compound & system & functional & remark & W 4f7/2 core-level binding energy (CLBE, Fermi-level reference, aligned to one measured peak) [eV] & ΔE_B(W 4f7/2) relative to the substrate line [eV] & initial-state term of ΔE_B(W 4f7/2) relative to the substrate line [eV] & W 4f7/2 XPS shift due to final-state effects, measured from the substrate's own peak [eV] \\
\hline
bare W(110) & surface W atom (bonded to 10 W, and to N and Ti of the adsorbate; 0.1 Å above the adsorbate-free surface's top heavy atom) beside the adsorbed product of the step Ti(NMe2)3* → Ti(NMe2)2* + NMe2* (earlier: Ti(NMe2)4 dissociates at its bond to NMe2), coverage 0.88 per nm² & r2SCAN ΔSCF on r2SCAN+rVV10 geometries & its lab check passed, but had no case like this; the product may have lower forms & 31.27 & -0.12 & 0.03 & -0.15 \\